Formula  Space group  Method  Shortest Al–X distance (X in the first shell) [Å]  Largest Al–ligand distance in the first coordination shell [Å]
Ga3Al5As8  #8  r²SCAN  2.452  2.458
Ga7AlN8  #8  r²SCAN  1.897  1.907